Simulation summary

compound  symmetry  system  expt.  functional  remark  result
CsNaMg2Sb2  P-3m1  -  -  r2SCAN  -  density ρ 3.809 g/cm³; ⟨dNN⟩ 3.122 Å; a-axis length 4.927 Å; unit cell dimension c 9.288 Å; ⟨d⟩ from the Mg site to its 7 NNs 3.010 Å
BaFeSeO6  P312  -  -  r2SCAN  doubtful  density ρ 5.048 g/cm³; ⟨dNN⟩ 1.912 Å; a-axis length 4.912 Å
indium(II) selenide  C2/m  -  InSe (phase not stated): density = 5.55 g/cm³  r2SCAN+D3(BJ)  -  density ρ 5.480 g/cm³; ⟨dNN⟩ 2.651 Å; a-axis length 17.37 Å; cell parameter along the b axis 4.014 Å; unit cell dimension c 10.27 Å; β (conventional cell) 100.1 °
HfNbTi2N4  Cmmm  -  -  r2SCAN  -  density ρ 8.432 g/cm³; ⟨dNN⟩ 2.178 Å; a-axis length 6.188 Å; cell parameter along the b axis 8.717 Å; unit cell dimension c 3.090 Å; ⟨d⟩ from the Nb site to its 6 NNs 2.190 Å
rock-salt barium monoxide  Fm-3m  under biaxial strain of +0.5% in the (001) plane  unstrained BaO (cubic, Fm-3m): density = 5.992 g/cm³ (single crystal, 298 K)  r2SCAN  -  density ρ 5.944 g/cm³; ⟨dNN⟩ 2.761 Å; minimum first-shell distance around O 2.761 Å; longest O–X distance (X = first-shell neighbor) 2.785 Å; strain perpendicular to the (001) plane -0.358 %
Sc2SiGeS6  R3  -  -  r2SCAN+D3(BJ)  -  density ρ 2.979 g/cm³; ⟨dNN⟩ 2.266 Å; a-axis length 6.249 Å; unit cell dimension c 18.94 Å; mean distance between the S site and its first-shell neighbors 2.184 Å
CsKLi4AsP  Pmm2  -  -  HSE06  -  density ρ 2.598 g/cm³; ⟨dNN⟩ 2.752 Å; a-axis length 4.399 Å; cell parameter along the b axis 6.822 Å; unit cell dimension c 6.511 Å; ⟨d⟩ from the K site to its 20 NNs 3.896 Å
Ge2Sn2SSe3  Pmm2  -  -  r2SCAN  -  density ρ 5.417 g/cm³; ⟨dNN⟩ 2.679 Å; a-axis length 3.987 Å; cell parameter along the b axis 5.815 Å; unit cell dimension c 8.616 Å; ⟨d⟩ from the Ge site to its 6 NNs 2.893 Å